Compound; Case; Theory; Remark; Result
α-cristobalite SiO2 cut along the (101) plane and hydroxylated to 4.9 Q³ Si–OH groups per nm²; "etch step (*CH2)2(*O)SiF + HCl(g) → (*CH2)2SiClF + *OH (HCl breaking the Si-O back bond; CH2 in place of two of the site's O neighbours), 1.63 nm² cell"; rev-vdW-DF2//r2SCAN+rVV10; "r2SCAN+rVV10 missed its lab check on barriers; a higher saddle may lie on the way; the saddle covers only a later part of the step; the saddle covers only part of the step"; "activation barrier relative to the adsorbed reactants 1.99 eV; transition-state energy relative to the separated reactants 1.50 eV; E_a (reverse) 1.05 eV"
otherwise clean germanium (001)-(2×1) surface whose top atomic layer is silicon; reaction Cl* + H* → HCl(g) (recombinative desorption) at the two atoms of one dimer (Si-Cl and Si-H), 2.56 nm² cell; rev-vdW-DF2//r2SCAN+rVV10; "r2SCAN+rVV10 missed its lab check on barriers; no saddle was found"; activation energy barrier (E_a) 2.62 eV
β-Si3N4(0001) terminated with 6.0 Cl/nm² and 6.0 NH/nm²; reaction Cl* + SiMe3(NMe2) → NMe2* + SiMe3Cl (SiMe3(NMe2) = (dimethylamino)trimethylsilane), 1.50 nm² cell; r2SCAN+rVV10; "this method missed its lab check on barriers; the saddle covers only part of the step"; "activation energy from the adsorbed state 3.67 eV; transition-state energy relative to the separated reactants 3.26 eV"
Si(100)-(2×1) with two Cl per dimer, one on each dimer atom; reaction Ru(dmbd)(CO)3 → Ru(dmbd)(CO)2* + CO (Ru(dmbd)(CO)3 = tricarbonyl(2,3-dimethylbutadiene)ruthenium), 1.18 nm² cell; optB88-vdW//r2SCAN+rVV10; "r2SCAN+rVV10 missed its lab check on barriers; the saddle may be that of another motion"; "activation energy from the adsorbed state 1.72 eV; transition-state energy relative to the separated reactants 1.03 eV"